At the WC level, Ca1 Cu1 O2 (space group #65) shows a density of states within about 0.4 eV of the Fermi level of 0.332 states/eV per atom.
At the PBEsol+DMFT level, the Rh1 Ta4 (110) surface (space group #87) (5.0-Å-thick slab) shows a largest lasting moment of a d shell in the paramagnet of 0.104 μB, a largest instantaneous moment of a d shell of 1.253 μB and a mass enhancement of the quasiparticles of 1.024.